Computed values

| Compound | Symmetry | Case | Functional | Gadolinium isomer shift δ_IS (rel. to source in SmPd3 matrix) [mm/s] | Gd quadrupole coupling constant [mm/s] | EFG V_zz (Gd) [×10²¹ V/m²] | Asymmetry parameter of the electric field gradient at Gd |
|---|---|---|---|---|---|---|---|
| Fe5GdP3 | Pnma, #62 | 155Gd Mössbauer resonance | DFT (r2SCAN) | 0.53 | -1.38 | -3.14 | 0.59 |
| Gd2MgIrO6 | P21/c | 155Gd Mössbauer spectrum | DFT (r2SCAN) | 0.54 | -5.64 | -12.8 | 0.29 |
| F6GdY | P-6, #174 | 155Gd Mössbauer resonance | DFT (r2SCAN) | 0.62 | -2.13 | -4.84 | 0.00 |
| F8GdNa2Sr | I-4m2, #119 | 155Gd Mössbauer resonance | DFT (r2SCAN) | 0.31 | -0.31 | -0.70 | 0.00 |
| Cs3GdP2S8 | P2_1, #4 | 155Gd Mössbauer resonance | r2SCAN+rVV10 | 0.60 | -4.08 | -9.27 | 0.21 |
| Ag2GdIn | Fm-3m, #225 | 155Gd Mössbauer resonance | DFT (r2SCAN) | 0.47 | -0.11 | -0.25 | 0.00 |
| CeGdS3 | Pnma | 155Gd Mössbauer spectrum | DFT (r2SCAN) | 0.55 | -2.61 | -5.94 | 0.74 |
| RbGdMnS3 | Cmcm | 155Gd Mössbauer spectrum | r2SCAN+rVV10 | 0.51 | 3.86 | 8.77 | 0.50 |
| B2GdRh3 | P6/mmm, #191 | 155Gd Mössbauer resonance | DFT (r2SCAN) | 0.33 | 10.58 | 24.0 | 0.00 |
| AsGdTe | Pnma, #62 | 155Gd Mössbauer resonance | r2SCAN+rVV10 | 0.60 | -0.55 | -1.26 | 0.31 |
| CdGd2Pd2 | P4/mbm, #127 | 155Gd Mössbauer resonance | DFT (r2SCAN) | 0.22 | 2.67 | 6.08 | 0.03 |
| Fe2Gd2I | P6_3/mmc, #194 | 155Gd Mössbauer resonance | DFT (r2SCAN) | 0.25 | 1.04 | 2.36 | 0.00 |